Computed values

[HISS] D022 TaPd3, titanium at the palladium position (TiPd) (site 1 of 2), on 1 of 27 sublattice sites: mean density of states in a window of roughly ±0.4 eV centred on EF = 0.273 states/eV per atom